First-principles data

Crystal & Symmetry & Theory & Result \\
\hline
Sc6C2O2N & C2/m, #12 & r2SCAN meta-GGA & theoretical density 3.95 g/cm3; energy relative to the most stable decomposition products 1 meV/atom; cohesive energy E_c 6.50 eV per atom; D(E_F) 0.22 per eV per atom \\
Tl2CaSiO4 & C2221, #20 & r2SCAN+rVV10 & theoretical density 6.36 g/cm3; energy relative to the most stable decomposition products 90 meV/atom; cohesive energy E_c 5.15 eV per atom \\